First-principles data

Within transition-state theory on optB88-vdW//r2SCAN+rVV10, MoOCl4 adsorbed on a full inhibitor layer of (dimethylamino)trimethylsilane (bound by SiMe3(NMe2) → SiC5H14N* + ½ H2; 2.0 per nm²) on bare Mo(110) (1.54 nm² cell) (remark: not checked against measurements; the inhibitors move aside, over an unknown barrier; with estimated vibrations) is found to have an Arrhenius parameter Ea of molecular desorption at 400 °C of 2.95 eV, a base-10 logarithm of the rate constant for desorption of the intact molecule in s⁻¹ at 250 °C of -10.9, a base-10 logarithm of the rate constant for desorption of the intact molecule in s⁻¹ at 400 °C of -4.6 and a base-10 logarithm of the rate constant for desorption of the intact molecule in s⁻¹ at 550 °C of -0.5. Within transition-state theory on r2SCAN+rVV10, HfCl4 adsorbed on a full inhibitor layer of 1,3-dimethylimidazol-2-ylidene (bound by IMe + H* → C5H9N2*; 0.7 per nm²) on amorphous SiO2 with 4.1 OH/nm² (surface cell area 1.45 nm²) (remark: not checked against measurements; one patch of a glass that a learned potential made; the slab has a lower form; with estimated vibrations) is found to have an Arrhenius parameter Ea of molecular desorption at 250 °C of 2.38 eV, a log10(A_des / s⁻¹) for molecular desorption at 250 °C of 18.0, a base-10 logarithm of the rate constant for desorption of the intact molecule in s⁻¹ at 150 °C of -10.4, a base-10 logarithm of the rate constant for desorption of the intact molecule in s⁻¹ at 250 °C of -4.9 and a base-10 logarithm of the rate constant for desorption of the intact molecule in s⁻¹ at 350 °C of -1.3. Bis(ethylcyclopentadienyl)ruthenium adsorbed on a full inhibitor layer of HCOOH (bound by HCOOH → CHO2* + ½ H2; 5.6 per nm²), less one molecule per cell, on clean TiN(100) (surface cell area 1.78 nm²) was studied in transition-state theory on r2SCAN+rVV10 (remark: not checked against measurements; with estimated vibrations), where its Arrhenius parameter Ea of molecular desorption at 250 °C equals 0.86 eV, its log10(A_des / s⁻¹) for molecular desorption at 250 °C equals 18.2, its base-10 logarithm of the rate constant for desorption of the intact molecule in s⁻¹ at 150 °C equals 8.0, its base-10 logarithm of the rate constant for desorption of the intact molecule in s⁻¹ at 250 °C equals 9.9 and its base-10 logarithm of the rate constant for desorption of the intact molecule in s⁻¹ at 350 °C equals 11.3. Within transition-state theory on optB88-vdW//r2SCAN+rVV10, tetrakis(ethylmethylamido)hafnium adsorbed on a full inhibitor layer of butanal (bound by butanal → C4H7O* + ½ H2; 4.0 per nm²), less one molecule per cell, on pristine W(110) (surface cell area 1.48 nm²) (remark: not checked against measurements; with estimated vibrations) is found to have an Arrhenius parameter Ea of molecular desorption at 250 °C of 1.24 eV, a base-10 logarithm of the rate constant for desorption of the intact molecule in s⁻¹ at 150 °C of 5.7, a base-10 logarithm of the rate constant for desorption of the intact molecule in s⁻¹ at 250 °C of 8.5 and a base-10 logarithm of the rate constant for desorption of the intact molecule in s⁻¹ at 350 °C of 10.4.